We ran r2SCAN on CuSb (space group Cmcm) and found that its electron occupation of the 3d subshell per copper atom is 9.7, its normalized first moment of the occupied Cu 3d projected density of states about EF is -3.30 eV, its electron occupation of the 5s subshell per antimony atom is 1.8, its normalized first moment of the occupied Sb 5s projected density of states about EF is -9.31 eV, its electron occupation of the 5p subshell per antimony atom is 3.5 and its normalized first moment of the occupied Sb 5p projected density of states about EF is -3.38 eV.